BaNiCuGe (R3m) | r²SCAN | magnitude of C_Q(Ni) 11.0 MHz | highest nuclear quadrupole resonance frequency of nickel 5.50 MHz | electric field gradient V_zz at Cu 7.14 ×10²¹ V/m² | EFG asymmetry parameter η at the Cu site 0.00 | magnitude of C_Q(Cu) 38.0 MHz | highest nuclear quadrupole resonance frequency of copper 19.0 MHz
tetragonal CaAgF4 (I41/a) | r²SCAN | elastic tensor component C16 0.9 GPa
tetragonal SrAu3In4 (P4/mmm) | r²SCAN | C_abs/V of a small sphere in water (400–700 nm) 18 μm²/μm³ | C_abs/V of a small sphere in water (700–1350 nm) 4.1 μm²/μm³
Cr5Fe (Cmmm) | r²SCAN | elastic tensor component C11 267 GPa | elastic tensor component C12 50.1 GPa | elastic tensor component C13 30.5 GPa | elastic tensor component C22 277 GPa | elastic tensor component C23 32.3 GPa | elastic tensor component C33 293 GPa
rhombohedral Ba8PdAu4 (R-3m) | r²SCAN | calculated E_gap 0.0 eV
rhombohedral Mn2Cm3Sb3O14 (R-3m), 121Sb Mössbauer spectrum | r²SCAN | Sb isomer shift δ (vs. InSb) 7.93 mm/s | eQV_zz(Sb) 6.26 mm/s | electric field gradient V_zz at Sb -14.3 ×10²¹ V/m² | EFG asymmetry parameter η at the Sb site 0.09
Ba4LuSbO8 (Cmmm) | r²SCAN shifted to the HSE06 gap | n (E ∥ a, λ = 589 nm) 1.94 | index of refraction for b-polarized light (589 nm) 1.97 | refractive index along the c axis at 589 nm 1.94
cubic ZrCoSn (F-43m), 119Sn Mössbauer spectrum | r²SCAN | tin isomer shift referenced to SnO2 or CaSnO3 1.54 mm/s | QS(Sn) 0.04 mm/s | electric field gradient V_zz at Sn -0.43 ×10²¹ V/m² | EFG asymmetry parameter η at the Sn site 0.00
monoclinic TlAgBe2Cl6 (C2/c) | r²SCAN | VBM-referenced center of mass of the occupied Cl 3p partial DOS -2.62 eV
monoclinic Ca2CuGe (P21/m) | r²SCAN | plasma frequency ω_p 2.44 eV | r.m.s. Fermi speed 3.40 ×10⁵ m/s | resistivity–mean free path product (ρλ) 30.9 ×10⁻¹⁶ Ω m² | lowest plasma frequency ω_p 1.55 eV | ω_p,max 3.22 eV | product of resistivity and electron mean free path along the most favourable axis 19.2 ×10⁻¹⁶ Ω m²
Pd4Ga3Al (R3) | r²SCAN | avg. Bader vol. (Pd) 18.2 Å^3 | avg. Bader vol. (Ga) 12.5 Å^3 | avg. Bader vol. (Al) 6.9 Å^3
Sm3NiSi2 (Pnma) | r²SCAN | elastic tensor component C44 58.3 GPa | elastic tensor component C55 42.2 GPa | elastic tensor component C66 51.7 GPa
monoclinic BaCaSbF7 (P21/c) | r²SCAN | n(Ba 5p) per atom summed over filled states 6.0 | VBM-referenced center of mass of the occupied Ba 5p partial DOS -10.05 eV | n(Sb 5s) per atom summed over filled states 1.6 | VBM-referenced center of mass of the occupied Sb 5s partial DOS -5.17 eV | n(Sb 5p) per atom summed over filled states 1.2 | VBM-referenced center of mass of the occupied Sb 5p partial DOS -3.95 eV
trigonal ScAlTeO6 (P-31c) | r²SCAN | n(Sc 3d) per atom summed over filled states 1.0 | VBM-referenced center of mass of the occupied Sc 3d partial DOS -2.81 eV | n(Al 3p) per atom summed over filled states 0.6 | VBM-referenced center of mass of the occupied Al 3p partial DOS -3.67 eV | n(Te 5s) per atom summed over filled states 0.7 | VBM-referenced center of mass of the occupied Te 5s partial DOS -9.11 eV
monoclinic La2ScGa (P21/m) | r²SCAN | N(E_F) 0.72 per eV per atom
tetragonal Cs2KSr2Cl7 (I4/mmm) | r²SCAN+rVV10 | hole effective mass in the ab plane 5.3 m_e | hole effective mass along the c axis 13 m_e